Computed values

Al₂GeCl₈ [#12]
functional: HSE06
calculated E_gap: 4.7 eV